Calculated properties

According to r²SCAN, Ca₂LaCu₂Al₇ intermetallic (R-3m) has an intraband plasma frequency of 3.95 eV, a r.m.s. Fermi speed of 5.50 ×10⁵ m/s, an interconnect figure of merit ρλ of 18.4 ×10⁻¹⁶ Ω m², a min. plasma freq. of 3.19 eV, a largest principal value of ω_p of 4.28 eV and a ρ_0λ along the best axis of 15.6 ×10⁻¹⁶ Ω m².